Calculated properties

formula, symmetry, case, theory, remark, result
AlCuNiZr(11-20) surface, P-6m2, 6.2 Å thick layer, r2SCAN meta-GGA, -, workfunction 4.44 eV
Ni4Sb2Y, P4_2/mnm, -, DFT-LDA, doubtful: it includes the strain energy of another functional's geometry, ΔEf -0.45 eV/atom
SnTi2, P6_3/mmc, "cobalt-for-tin substitution (Co_Sn), substitution level 1/12", HSE06 hybrid DFT, -, electronic DOS in a window of about ±0.4 eV centered on the Fermi energy 0.637 states/eV per atom
SC16 gallium arsenide, Pa-3, "iridium-for-gallium substitution (Ir_Ga), substitution level 1/16", HSE06 hybrid DFT, doubtful: it includes the strain energy of another functional's geometry, energy of substitution 1.81 eV
hafnium germanate (HfGeO4), I4_1/a, "lead-for-germanium substitution (Pb_Ge), substitution level 1/4", optB86b-vdW, doubtful: it includes the strain energy of another functional's geometry, energy of substitution 3.22 eV
CdMg3O6Sn2, Pm, "neutral missing oxygen atom (v_O) (site 4 of 6), 24-atom host supercell", HSE06+D3, -, mean outward displacement of first-shell atoms from the defect site 0.035 Å; maximum host-atom displacement 0.158 Å
V6RuCo, Pm-3, "Ni substituting for Co, 1 in 4", DFT-LDA, -, electronic DOS in a window of about ±0.4 eV centered on the Fermi energy 0.953 states/eV per atom
GaAl2N2P, P1, "neutral Al vacancy (site 2 of 4), 24-atom cell", HSE06 hybrid DFT, doubtful, cell spin magnetic moment 0.333 μ_B; max. atomic spin moment ms 0.246 μ_B
VAlF5, Immm, "(001) surface, 11.3 Å film", r2SCAN meta-GGA, -, EA 4.49 eV
C6Nb2Ta3V, P3m1, "titanium-for-tantalum substitution (Ti_Ta) (site 2 of 3), substitution level 1/12", r2SCAN meta-GGA, "doubtful: the cells may differ in a second way, such as a distortion that only some of them made, so their differences needn't come from the stated change", energy of substitution -1.00 eV
I5In4Tl, R-3m, "neutral indium-on-iodine antisite (In_I) (site 1 of 3), 30-atom host supercell", DFT (PBEsol), -, cell spin magnetic moment 2 μ_B; max. atomic spin moment ms 0.308 μ_B
GaPt4Si, P4/mmm, -, r2SCAN+SOC, -, electronic DOS in a window of about ±0.4 eV centered on the Fermi energy 0.189 states/eV per atom
ZrTi3Si4O16, C2, -, MACE-MPA-0+D3(BJ) (machine-learned potential), -, transverse sound velocity vt of the polycrystalline aggregate 4.309 km s⁻¹; θD from elastic constants 685.6 K
indium monotelluride-I, -, "niobium-for-indium substitution (Nb_In) (10-fold site), substitution level 1/16", PET-OMAD-S (machine-learned potential), doubtful: it relaxed to a cell whose proportions differ from the given one's by over 8%, energy of substitution 1.72 eV
Cd5Se2Te6Zn3, R3m, "neutral missing cadmium atom (v_Cd) (site 4 of 5), 48-atom host supercell", r2SCAN meta-GGA, "doubtful: the moment doesn't fit the electron count, so bands are partly filled on this k-mesh", cell spin magnetic moment 0.785 μ_B; max. atomic spin moment ms 0.098 μ_B
Al2La2Se(10-11) surface, R-3m, 14.9 Å thick layer, DFT (PBEsol), -, workfunction 2.78 eV
AsHf2P(11-20) surface, P6_3/mmc, 5.5 Å thick layer, r2SCAN meta-GGA, -, electronic DOS in a window of about ±0.2 eV centered on the Fermi energy 0.359 states/eV per atom
CdMg2O3(010) surface, Cc, 15.1 Å thick layer, r2SCAN meta-GGA, -, ionisation energy 5.65 eV
AlCuRhSc(110) surface, F-43m, 6.5 Å thick layer, HSE06 hybrid DFT, -, electronic DOS in a window of about ±0.2 eV centered on the Fermi energy 0.485 states/eV per atom
MnPdAl2, P4/mmm, -, r2SCAN meta-GGA, -, electronic DOS in a window of about ±0.2 eV centered on the Fermi energy 0.446 states/eV per atom; average Fermi velocity 5.025 10⁵ m/s; spin polarisation of the electronic states near the Fermi level 12.76 %; max. atomic spin moment ms 2.813 μ_B
BaCu4P2, C2/m, -, r2SCAN+SOC, -, electronic DOS in a window of about ±0.4 eV centered on the Fermi energy 0.341 states/eV per atom
Ge5S2Se2Te(010) surface, Cm, 7.8 Å thick layer, rev-vdW-DF2, -, surface energy 0.41 J/m2
Co5Ni, P-62m, -, HSE06 hybrid DFT, "doubtful: the cells may be in different spin or electronic states, so their differences needn't come from the stated change", total magnetic moment per atom 1.68 μB per atom
Mo4NbW2(100) surface, I4mm, 6.3 Å thick layer, PET-OMAD-S (machine-learned potential), "doubtful: the cells may differ in a second way, such as a distortion that only some of them made, so their differences needn't come from the stated change", surface energy 3.66 J/m2